| Crystal | Symmetry | System | Method | Remark | Result |
|---|---|---|---|---|---|
| Pt in place of one Pd atom 4.5 Å below the Pd(111) surface | - | - | rev-vdW-DF2 | this method missed its lab check on pure metals | substitutional energy of Pt at the Pd site (μ_Pt and μ_Pd from the pure solids) -0.10 eV |
| oxygen adatom layer on the CoAl(110) surface exposing both aluminum and cobalt | - | surface cell area 0.91 nm² | rev-vdW-DF2 | not checked against measurements | average formation energy per adsorbate at a coverage of 1.1 nm⁻², relative to gas-phase O2 -3.19 eV; average formation energy per adsorbate at a coverage of 4.4 nm⁻², relative to gas-phase O2 -3.38 eV; average formation energy per adsorbate at a coverage of 6.6 nm⁻², relative to gas-phase O2 -3.39 eV; average formation energy per adsorbate at a coverage of 8.8 nm⁻², relative to gas-phase O2 -3.39 eV; average formation energy per adsorbate at a coverage of 11.0 nm⁻², relative to gas-phase O2 -3.31 eV |
| intermediate in the aqueous oxidation of the Si-Ge bond of Si(GeH3)(OH)2-GeH3 (a cluster model of SiGe) by H2O2 | - | 3 further explicit waters, etchant at 1 mol/L, multistep oxidation; at this point: adduct | ωB97M-V/SMD//B3LYP-D4 | - | Wiberg bond index of the Si–Ge bond to the leaving group 0.85; intrinsic atomic orbital partial charge on the central silicon atom 1.19 e; IAO atomic charge on the departing Ge atom 0.14 e |
| the reaction CHCHC(O)CHCCHC* → CCHCCHCO* + C2H2* on Ni(111) | - | - | RPBE//rev-vdW-DF2 | not checked against measurements | reaction energy with each species adsorbed separately -0.41 eV |
| Ge | Fd-3m | thallium replacing germanium at the intrinsic stacking fault on the (111) plane, -1 charge state, referenced to the corresponding site in the bulk | PBEsol on rescaled r2SCAN geometries (VASP) | not checked against measurements | site energy at 0.4 Å from the fault center (hexagonal stacking) -0.022 eV; site energy at 2.9 Å from the fault center (hexagonal stacking) -0.023 eV |
| a-InGaZnO (In:Ga:Zn = 1:2:1) | - | O atom (bonded to 2 Ga and 1 Zn; 3.43 Å from the defect) at interstitial H (charge -1; as a hydroxyl; nearest metals Zn at 2.4 Å, Ga at 2.5 Å, Zn at 2.6 Å, Ga at 2.7 Å and Zn at 2.7 Å) | r2SCAN | not checked against measurements; a learned potential made the glass; it may ionize in a larger cell; metals trap two of the electrons, and in HSE06 such forms are almost never as stable as charge +1; without the cell's charged background, about 0.2 eV higher per unit of positive charge; with the core hole its sign may differ | initial-state O 1s core-level shift (CLS) from the mean O binding energy in the defect-free film -0.39 eV; O 1s binding energy shift without final-state effects, relative to the same atom in the absence of the defect 0.07 eV |
| CH3NCH* → CH3NC* + H* on the Si/Ti-terminated C54-TiSi2(131) surface (lattice parameters a < b < c) | - | - | RPBE//rev-vdW-DF2 | not checked against measurements | reaction energy with each species adsorbed separately 0.41 eV |
| aqueous reaction Si(NH2)2(OH)-NHSiH3 + NH2O⁻ (Si–N scission, SiN_x cluster model) | - | plus 3 explicit H2O, etchant conc. 1 M, proceeding associatively | PBE0-D3(BJ)/SMD//B3LYP-D4 | this method missed its lab check; the change with temperature is unreliable; ωB97M-V's Si-N barriers are far below those from measured etch rates | log10 k (Eyring, per bond, k in s⁻¹, 80 °C, 1 M etchant) 3.0 |
| OsTa2B2 | P4/mnc | r2SCAN-relaxed structure | r2SCAN + SOC | - | v_F (Fermi-surface average) 3.29 ×10⁵ m/s |
| AlN (10-10) facet with one Al–NH2 bond per top Al and one N–H bond per top N | - | reaction N-H* + GaMe3 → N-GaMe2* + CH4 (first ligand exchange), 0.93 nm² supercell | rev-vdW-DF2//r2SCAN+rVV10 | r2SCAN+rVV10 missed its lab check on barriers; includes a rearrangement after desorption | overall barrier for reaction and desorption, taken as the largest uphill energy difference from any earlier to any later state 1.34 eV |
| dimerized Si(100) (2×1) with a monolayer of Cl, one on each dimer atom | - | C atom (in C6H10; bonded to 3 H and C; one of 2 alike) of reacted 3-hexyne (turned into C6H10Cl (with Cl from the slab, on Si)), at a coverage of 0.85/nm² | HSE06 ΔSCF on r2SCAN+rVV10 geometries | not checked against measurements; other products may be lower | core-level C 1s binding-energy shift (relative to C bonded to 3 H and C in gaseous hexyne) -0.71 eV |
| the gas-phase dissociative ionization e⁻ + HfCl3(NEtMe) → HfCl3⁺ + NEtMe + 2 e⁻ | - | - | r2SCAN-D4//ωB97X-D3(BJ) | not checked against measurements | thermochemical onset at 0 K 11.81 eV |